IrAlO4 in Cmmm, (100) surface, 9.3 Å film | r2SCAN-L | E_vac − EF 7.00 eV
Ni₃AgAl₄ (110) surface in P4/mmm, 8.1 Å film | LDA | E_vac − EF 4.78 eV
RuN2 in Pnnm, (001) surface, 6.7 Å film | optPBE-vdW | E_vac − EF 4.31 eV
Mg₂TiAu₃ (101) surface in P4/mmm, 6.0 Å film | LDA | E_vac − EF 3.72 eV